According to r²SCAN+rVV10, an unsupported 8-cation-layer (011) slab cleaved from ferroelectric o-ZrO2 (Pca21) (c as the polar axis, uptake of 1 HCl per surface in a 38 Å² cell) (remark: not checked against measurements; it may have no barrier to the lower form; only metastable) has a mean bond length of Cl bound to 1 cation (at the polarization's negative face) of 2.39 Å, a mean Bader charge of Cl bound to 1 cation (at the polarization's negative face) of -0.65 e, a mean bond length of oxygen with 2 cation neighbours on the negatively polarised face of 2.02 Å, a mean net atomic charge from Bader analysis for oxygen bonded to 2 cations on the face at the negative end of the polarisation of -1.26 e, a mean bond length of oxygen with 3 cation neighbours on the negatively polarised face of 2.10 Å and a mean net atomic charge from Bader analysis for oxygen bonded to 3 cations on the face at the negative end of the polarisation of -1.30 e.